Simulation summary

Within hybrid DFT (HSE06), Tl3InP2Bi2 in C2 is found to have an E_f of 0.11 eV per atom.
Within DFT (PBEsol), Ni1 Pd1 Si2 Zr1 in I-4m2, no. 119 is found to have an E_f of -0.86 eV per atom.
Within DFT (PBEsol), Ni4 Pd1 Pt3 in I4/mmm, no. 139 is found to have an E_f of -0.06 eV per atom.
Within SevenNet-l3i5 (machine-learned potential), Mg1 Na2 S4 Zr1 in P2/m, no. 10 is found to have an E_f of -1.44 eV per atom.
Within r2SCAN+rVV10, Ir1 La2 Ni1 in R3m, no. 160 is found to have an E_f of -0.44 eV per atom.
Within PET-OMat-S (machine-learned potential), ordered Zn0.25Cd0.75S0.25Te0.75 in R3m, no. 160 is found to have an E_f of -0.48 eV per atom.
C1 Nb1 V1 in R3m, no. 160 was studied in SOGGA, where its E_f equals -0.44 eV per atom.
wurtz-stannite copper zinc silicon sulfide was studied in DFT (PBEsol), where its E_f equals -0.60 eV per atom.